Computed values

F-covered Ti(0001) (3.4 F atoms per nm² on the terrace), etch step *TiF + *F → TiF2(g) (the Ti is an adatom, and takes F from the terrace), 1.19 nm^2 surface supercell
functional: r²SCAN+rVV10
remark: not checked against measurements; r2SCAN+rVV10's magnetism here may be an artefact; the open-shell product is less sure
reaction energy including product desorption: 4.30 eV
energy to desorb the gaseous product: 4.05 eV
E_des of the product from its lowest-energy adsorbed state found: 4.16 eV

the reaction CH3CH2OH* + F* → CH3CH2O* + HF* on Pt(111)
functional: RPBE//rev-vdW-DF2
remark: not checked against measurements
ΔE of reaction with adsorbates at infinite separation: 0.06 eV

the reaction SiH3CH3* → CH3* + SiH3* on Ni/Si-terminated NiSi(111) precovered with 1.9 acac per nm², 1.54 nm² cell, acac: acetylacetonate
functional: optB88-vdW//rev-vdW-DF2
remark: not checked against measurements
ΔE of reaction with adsorbates at infinite separation: -0.86 eV

AlH(Me-amd)* → AlH* + Me-amd* over Co(0001), Me-amd: N,N'-dimethylacetamidinate
functional: RPBE//rev-vdW-DF2
remark: this method puts whole depositions too far uphill
ΔE of reaction with adsorbates at infinite separation: 1.55 eV

splitting of CHCCHCHCHC* into CHCCH* + CHCHC* on the mixed nitrogen/titanium-terminated TiN(100) surface
functional: r²SCAN+rVV10//rev-vdW-DF2
remark: not checked against measurements
ΔE of reaction with adsorbates at infinite separation: 0.95 eV

CHCCHCCH(a) → CHCCHCC(a) + H(a) on the Ir(100) facet
functional: optB88-vdW//rev-vdW-DF2
remark: not checked against measurements
ΔE of reaction with adsorbates at infinite separation: 0.32 eV

reaction Al(C2H5)2(acac)* → Al(C2H5)2* + acac* on Al/Cu-terminated θ-CuAl2(101), acac: acetylacetonate
functional: r²SCAN+rVV10//rev-vdW-DF2
remark: this method puts whole depositions too far uphill
ΔE of reaction with adsorbates at infinite separation: 0.32 eV

4H-SiC(0001̄) with one H on each top C atom, etch step (*Si)3CH + F(g) → (*Si)3C• + HF(g) (F• taking H), 0.98 nm^2 surface supercell
functional: HSE06-D3(BJ)//r²SCAN+rVV10 with a CCSD(T) cluster correction
remark: not checked against measurements; on the hexagonally stacked one of this polytype's two terraces
ΔE (separated reactants → separated products): -1.49 eV
reaction energy from the separated reactants to the adsorbed products, before desorption: -1.83 eV
energy to desorb the gaseous product: 0.34 eV

reaction cyclo[C(CH₃)CH₂CH₂CHCH]* → MeCpH* + H* on Rh(100), MeCpH: 1-methylcyclopentadiene
functional: r²SCAN+rVV10//rev-vdW-DF2
remark: not checked against measurements
ΔE of reaction with adsorbates at infinite separation: -0.56 eV

loss of one H atom from adsorbed SiH₂Br₂ to the surface, forming SiHBr₂* and H*, on Si-terminated Mo₅Si₃(110)
functional: optB88-vdW//rev-vdW-DF2
remark: not checked against measurements
ΔE of reaction with adsorbates at infinite separation: -0.85 eV

decomposition CH₃NC(CH₂)NCH₂* → CH₃NC(CH₂)N* + CH₂* on CuAl(001) in its η2 phase (Al/Cu-terminated, axes b < c < a)
functional: rev-vdW-DF2
remark: not checked against measurements
ΔE of reaction with adsorbates at infinite separation: -0.74 eV

amorphous SiO2 with 4.1 OH per nm², reaction O-H* + O-GeMe3* → (O)2GeMe2* + CH4 (later ligand exchange; following O-H* + GeMe4 → O-GeMe3* + CH4; the grafted Ge is bonded to one O of the surface), 1.45 nm² cell
functional: HSE06-D3(BJ)//r²SCAN+rVV10
remark: not checked against measurements; one patch of a glass that a learned potential made
reaction energy to the separated products: -0.12 eV
reaction energy with the products still adsorbed: -0.25 eV
energy of desorption of the volatile reaction product: 0.13 eV